Formula  Space group  Case  Method  M_tot per cell [μ_B]  Largest atomic spin magnetic moment [μ_B]
AlGaN2  Cm  neutral Ga vacancy, under -1% of biaxial strain in the (11-20) plane, 32-atom cell  r²SCAN+D4  3  0.493